DFT results

ωB97X-D3(BJ) gives gaseous NbF5(PMe3)⁺ (doublet, in loosely held pieces, cation of: pentafluoro(trimethylphosphine)niobium) a Nb Hirshfeld charge of 1.18 e, a least positive Hirshfeld charge at a single F center of -0.28 e, a highest q_Hirshfeld among the F atoms of -0.21 e, a spin population (Hirshfeld) of the niobium atom of 0.00 and a Hirshfeld spin population per F atom of 0.00.